{"compound": "Ru–W pair (neutral atoms, isolated)", "system": "lowest electronic state found, head-on collision, by centre-of-mass energy", "method": "scalar-relativistic r2SCAN", "remark": "not checked against measurements", "distance of closest approach (at 300 eV) [Å]": 0.941, "distance of closest approach (at 1000 eV) [Å]": 0.717, "distance of closest approach (at 3000 eV) [Å]": 0.528}
{"compound": "Ti–Ba pair (neutral atoms, isolated)", "system": "lowest electronic state found, head-on collision, by centre-of-mass energy", "method": "scalar-relativistic r2SCAN", "remark": "not checked against measurements; r2SCAN's free Ti atom has a configuration that isn't the lowest in CCSD(T)", "distance of closest approach (at 1 eV) [Å]": 2.090, "distance of closest approach (at 3 eV) [Å]": 1.938, "distance of closest approach (at 10 eV) [Å]": 1.693, "distance of closest approach (at 30 eV) [Å]": 1.434, "distance of closest approach (at 100 eV) [Å]": 1.133}